Computed values

crystal	space group	system	method	remark	atomic volume [Å³ per atom]
tetragonal La2Rh2AlSi	#99	-	HSE06	-	22.0
trigonal BaFeZnF6	#149	-	PBEsol	-	15.6
Zn6Te5S	Cm	-	r2SCAN+D3(BJ)	-	26.8
cubic Be3ZnSe4	#215	-	MACE-MPA-0 (machine-learned potential)	-	19.0
monoclinic NaSr2LaSe4	#10	ε_biax = -1.5% in the (001) plane	PBEsol	-	28.1
tetragonal Mn4RhAu3	#139	-	r2SCAN	not the ground state; doubtful: it relaxed to a cell whose proportions differ from the given one's by over 8%	15.9
La4Ag3Zn	P4/mmm	at 8 GPa	PET-OMAD-S (machine-learned potential)	doubtful: it relaxed to a cell whose proportions differ from the given one's by over 8%	23.2
cubic LiRbTe	#216	-	PBEsol	-	38.4
cubic MgSrRh4	#216	-	r2SCAN	-	17.5
monoclinic Sr2InSi	#5	-	r2SCAN+SOC	-	32.0
orthorhombic Sc2Se2Te	#71	-	PBEsol	-	25.9
tetragonal CaSnO2S	#99	-	rMS-RPBEl	-	17.8